Al (space group No. 225), shear plane (111), shear direction [11-2], remaining stresses zero | r²SCAN (remark: past the first instability in r2SCAN) | d$_{min}$(Al–Al) at peak stress (neighbor pairs of the unstrained lattice): 2.78 Å | max. Al-Al interatomic distance at max. stress (zero-strain neighbor list): 3.13 Å